## In3Ga4N7 [R3m]
PET-OMAD-S (machine-learned potential) results
GH: 69.87 GPa
Young's modulus (Voigt–Reuss–Hill average): 181.8 GPa
elastic stiffness constant C11: 257.4 GPa
elastic stiffness constant C12: 99.42 GPa
elastic stiffness constant C13: 85.96 GPa
elastic stiffness constant C33: 315.8 GPa

## GeSi5 [P3m1]
GFN1-xTB (tight binding) results
GH: 44.23 GPa
Young's modulus (Voigt–Reuss–Hill average): 112.7 GPa
elastic stiffness constant C11: 149.0 GPa
elastic stiffness constant C12: 53.99 GPa
elastic stiffness constant C13: 46.23 GPa
elastic stiffness constant C33: 156.2 GPa

## ZrWC2 [P-6m2]
PET-OMat-S (machine-learned potential) results
GH: 125.3 GPa
Young's modulus (Voigt–Reuss–Hill average): 324.0 GPa
elastic stiffness constant C11: 456.3 GPa
elastic stiffness constant C12: 146.0 GPa
elastic stiffness constant C13: 129.7 GPa
elastic stiffness constant C33: 652.9 GPa

## orthorhombic GeO4Ti [Cmmm, #65]
PBE results
GH: 116.5 GPa
Young's modulus (Voigt–Reuss–Hill average): 293.4 GPa
isotropic Poisson ratio (VRH): 0.260
aggregate compressional wave velocity VP: 8.489 km s⁻¹
transverse acoustic velocity vT in polycrystalline form: 4.836 km s⁻¹

## monoclinic MgO8Ta2Zr [Cm, #8]
SevenNet-0+D3(BJ) (machine-learned potential) results
GH: 31.85 GPa
Young's modulus (Voigt–Reuss–Hill average): 86.13 GPa
isotropic Poisson ratio (VRH): 0.352
aggregate compressional wave velocity VP: 4.596 km s⁻¹
transverse acoustic velocity vT in polycrystalline form: 2.197 km s⁻¹
Debye temperature (elastic): 315.3 K

## trigonal SSeSn [P3m1, #156], lattice parameters set to ZrSSe values
PBE+D3(BJ) results
GH: 24.24 GPa
Young's modulus (Voigt–Reuss–Hill average): 61.39 GPa
elastic stiffness constant C11: 129.9 GPa
elastic stiffness constant C12: 37.96 GPa
elastic stiffness constant C13: 20.26 GPa

## tetragonal ordered In0.75Al0.25P [P-4m2, #115]
PBEsol results
GH: 35.00 GPa
Young's modulus (Voigt–Reuss–Hill average): 90.26 GPa
elastic stiffness constant C11: 126.4 GPa
elastic stiffness constant C12: 32.99 GPa
elastic stiffness constant C13: 56.19 GPa

## rhombohedral Sb2Se3 [R-3m, #166]
PBE+D3(BJ) results
GH: 26.49 GPa
Young's modulus (Voigt–Reuss–Hill average): 65.56 GPa
elastic stiffness constant C11: 94.16 GPa
elastic stiffness constant C12: 25.57 GPa
elastic stiffness constant C13: 25.88 GPa
elastic stiffness constant C33: 48.96 GPa